DFT results

compound & functional & remark & work of separation [J/m^2] \\
\hline
the (311) twin boundary in rutile SnO2 & r2SCAN & not checked against measurements; the cut leaves faces that lie above the crystal's plain ones & 2.63 \\